Within r2SCAN meta-GGA, ScZnAl2 (P4/mmm) is found to have an incompressibility of 91 GPa.
KCuZrTe3 (P21/m) was studied in r2SCAN meta-GGA, where its incompressibility equals 25 GPa.
Within DFT (PBEsol), tetragonal Nb3Ti5 (#123) is found to have an incompressibility of 134 GPa.
tetragonal InNi7As2 (#139) was studied in r2SCAN+rVV10, where its incompressibility equals 177 GPa.
orthorhombic Au3YCa2 (#65) was studied in r2SCAN+rVV10, where its incompressibility equals 70 GPa.
Within r2SCAN meta-GGA, hexagonal Sn7Rh12Sr2 (#174) is found to have an incompressibility of 140 GPa.
Within DFT (PBEsol), rhombohedral ZrHfN2 (#166) is found to have an incompressibility of 276 GPa.
Within r2SCAN meta-GGA, Y4Ga3Ge (Pmm2) is found to have an incompressibility of 76 GPa.
orthorhombic PtCaGe2 (#71) was studied in r2SCAN meta-GGA, where its incompressibility equals 100 GPa.
trigonal InSiTe3 (#162) was studied in r2SCAN+rVV10, where its incompressibility equals 27 GPa.
rhombohedral Bi3AsS3 (#160) was studied in r2SCAN meta-GGA, where its incompressibility equals 29 GPa.
LiBaSb (P63/mmc) was studied in r2SCAN+rVV10, where its incompressibility equals 34 GPa.
orthorhombic AlSr3As3 (#64) was studied in r2SCAN meta-GGA, where its incompressibility equals 46 GPa.
Within r2SCAN+U, Na4Fe(As3O9)2·4H2O (P-1) is found to have an incompressibility of 34 GPa.
tetragonal WTi2Ge2 (#127) was studied in r2SCAN meta-GGA, where its incompressibility equals 177 GPa.
orthorhombic ReSc3B7 (#63) was studied in r2SCAN meta-GGA, where its incompressibility equals 206 GPa.